We ran DFT-LDA on ordered Ta₀.₇₅Nb₀.₂₅P (100) in Imm2 (8.2-Å-thick slab) and found that its vacuum work function is 4.2 eV.

When the (11-20) surface of SrAg2SeTe in P3m1 (4.5 Å film) is calculated with DFT (PBEsol), the electron affinity (EA) is 3.1 eV.

When Zr₃Co₂PtAl₃ (10-10) in P-62m (12.0-Å-thick slab) is calculated with HSE06 hybrid DFT (remark: doubtful: it includes the strain energy of another functional's geometry), the γ_surf is 2.2 J/m².

When Pt at the Pd position (6-fold site) in La₆Pd₁₃Zn₄ in Im-3m (1 out of 26) is calculated with HSE06 hybrid DFT, the DOS near E_F (about ±0.4 eV) is 0.325 states/eV per atom.

When Hg₂MgZn₃SSe₅ in Cm is calculated with HSE06 hybrid DFT, the average volume per atom is 25 Å³ per atom.

We ran DFT (PBEsol) on Mg at the Ta position in trirutile Ta₂VO₆ (1 out of 8) (remark: not the ground state) and found that its total magnetization of the cell is 9 μ_B and its maximum site-projected spin moment is 1.676 μ_B.

We ran r2SCAN meta-GGA on CaAg₂Zn₂ (100) in I4/mmm (4.2-Å-thick slab) and found that its vacuum work function is 3.7 eV.

We ran DFT (PBEsol) on WPtNi (100) in I4mm (6.8-Å-thick slab) and found that its γ_surf is 3.1 J/m².